DFT results

KBa2CeF8 [I-4m2] by r2SCAN+U → number of electrons in occupied 3p states per K atom 6.0, centre of gravity of the occupied K 3p states with respect to the top of the valence band -13.27 eV, number of electrons in occupied 5p states per Ba atom 5.9, centre of gravity of the occupied Ba 5p states with respect to the top of the valence band -12.41 eV, number of electrons in occupied 5d states per Ce atom 0.9, centre of gravity of the occupied Ce 5d states with respect to the top of the valence band -5.82 eV
orthorhombic Sr$_2$LaAu$_3$ [#65] by r2SCAN → average Bader volume of Sr 19.8 Å^3, average Bader volume of La 22.3 Å^3, average Bader volume of Au 34.3 Å^3
orthorhombic Co$_5$Ir [#59] by r2SCAN → net magnetization 1.74 μB per atom
tetragonal Rb$_2$WSCl$_5$ [#107] by r2SCAN+U+rVV10 → effective mass of conduction electrons within the a–b plane 4.5 m0, electron mass parallel to the c-axis 2.1 m0
NiRuSi [Pnma] by r2SCAN → B$_0$ 259 GPa
orthorhombic Nb$_4$Au [#69] by r2SCAN → average Bader charge of Nb 0.20 e, average Bader charge of Au -0.82 e
rhombohedral SrNiCr$_2$O$_8$ [#148] by r2SCAN+U → average Bader volume of Sr 17.4 Å^3, average Bader volume of Ni 8.5 Å^3, average Bader volume of Cr 7.0 Å^3, average Bader volume of O 13.5 Å^3
trigonal Li$_3$Co$_2$GaO$_6$ [#164] by r2SCAN+U → average volume per atom 8.2 Å^3/atom
tetragonal Ti$_2$VPdN [#123] by r2SCAN → average Bader charge of Ti 1.48 e, average Bader charge of V 1.00 e, average Bader charge of Pd -1.97 e, average Bader charge of N -1.98 e
hexagonal ScTa$_6$Sn$_6$ [#191] by r2SCAN → closest Ta–Ta contact distance 2.86 Å, shortest Ta–Sn bond length 2.90 Å, shortest Sc–Sn bond length 3.04 Å
monoclinic HoICl$_2$ [#12] by r2SCAN+rVV10 → average volume per atom 33.7 Å^3/atom
La2RuPt3As4 [P-4m2] by r2SCAN → ρλ along the worst axis 48.4 ×10⁻¹⁶ Ω m²
tetragonal Fe$_5$NiSi$_2$ [#115] by HSE06 → computed band gap 0.00 eV
triclinic C$_{13}$H$_8$BrI$_2$NO [#2] by r2SCAN+rVV10 → computed E$_g$^dir 2.12 eV, computed band gap including spin-orbit coupling 2.06 eV
monoclinic La$_3$Ag$_4$Si$_2$ [#12] by r2SCAN → Re(ε) at 633 nm -2.0, imaginary permittivity ε″ at 633 nm 15
ScMn2Co9 [R-3m] by r2SCAN → net magnetization 1.91 μB per atom